Computed values

Crystal, Space group, Theory, Result
La3CuAl4, Pmmn, DFT (r2SCAN), heat of formation -0.41 eV/atom
Cs8OCl3F3, R-3m, r²SCAN+rVV10, conduction-band effective mass 0.54 m_0
SrRhTeO6, P312, DFT (r2SCAN), "Rh 4d PDOS per atom integrated over occupied states 6.9; rhodium 4d band centre (filled states only, valence band top at zero) -3.24 eV; Te 5s PDOS per atom integrated over occupied states 0.8; tellurium 5s band centre (filled states only, valence band top at zero) -10.13 eV; Te 5p PDOS per atom integrated over occupied states 1.2; tellurium 5p band centre (filled states only, valence band top at zero) -6.24 eV"
HoZnSn2, P4/nmm, DFT (r2SCAN), stiffness coefficient c11 119 GPa; stiffness coefficient c12 54.8 GPa; stiffness coefficient c13 46.2 GPa; stiffness coefficient c33 94.1 GPa; stiffness coefficient c44 31.9 GPa; stiffness coefficient c66 55.7 GPa
CoHPO4·H2O, R-3, hybrid DFT (HSE06), calculated VBM–CBM gap 4.85 eV
Ca2Mg2Zn, C2/c, DFT (r2SCAN), Re(ε) at 633 nm -14; imaginary permittivity ε″ at 633 nm 9.0
In2GaCrO6, R3, r²SCAN+U, mean Cr spin magnetic moment including the spin polarization it induces 3 Bohr magnetons
Hf4C2SbP, P-6m2, DFT (r2SCAN), average QTAIM atomic volume of Hf 12.8 Å^3; average QTAIM atomic volume of C 14.8 Å^3; average QTAIM atomic volume of Sb 27.7 Å^3; average QTAIM atomic volume of P 21.2 Å^3